Simulation summary

At the LDA level, orthorhombic HgAgNb3 (Fmm2) (remark: doubtful: it includes the strain energy of another functional's geometry) shows a ΔE_mix vs. I4/mmm Nb3Ag2 and I4/mmm Nb3Hg2 of -23.53 meV per atom.